Computed values

Task: estimate the r2SCAN+rVV10//rev-vdW-DF2 result for the reaction Al(N(CH3)2)(iPr-amd)* → Al(iPr-amd)* + N(CH3)2* on Al/Cu-terminated θ-CuAl2(101) (iPr-amd: N,N'-diisopropylacetamidinate) (remark: this method puts whole depositions too far uphill).
Answer: Δ<sub>r</sub>E for separately adsorbed species 0.53 eV

Task: estimate the r²SCAN result for an In atom (with a share of the trapped electrons; neighbours O at 2.09, 2.16, 2.23 and 2.49 Å; nearest metal In at 2.75 Å; 3.03 Å from the defect) at interstitial H (charge -1; as a hydroxyl; nearest metals Zn at 2.3 Å, Zn at 2.4 Å, In at 3.0 Å, Ga at 3.0 Å and In at 3.0 Å) in InGaZnO<sub>4</sub> quenched into the amorphous state at 270 K ps⁻¹ (remark: such values missed their lab check, which had only other elements; a learned potential made the glass; metals trap two of the electrons, and in HSE06 such forms are almost never as stable as charge +1).
Answer: C_Q (e²qQ/h) of ¹¹⁵In -275 MHz and asymmetry η<sub>Q</sub> of the quadrupole coupling tensor 0.25